First-principles data

| crystal | system | theory | remark | result |
|---|---|---|---|---|
| pyridine on the bare GaSb(110) surface | molecular adsorption, coverage 0.63 nm⁻² | r2SCAN+rVV10 | - | minimum N-Ga distance between adsorbate N and surface Ga 2.10 Å |
| SiH3 on acac-precovered Rh(211) (1.7 acac/nm²) | 1.78 nm² cell, acac: acetylacetonate | r2SCAN+rVV10//rev-vdW-DF2 | the same calculation in rev-vdW-DF2 missed its lab check on clean surfaces; an adsorbed state may be short-lived; a bond is so stretched that an adsorbate may be little more than its pieces; the clean surface was searched harder than the layer; the slab's lower magnetic state isn't used; the clean surface's cell may differ in width | shift in adsorption energy vs. the clean surface (positive if weaker) 0.00 eV |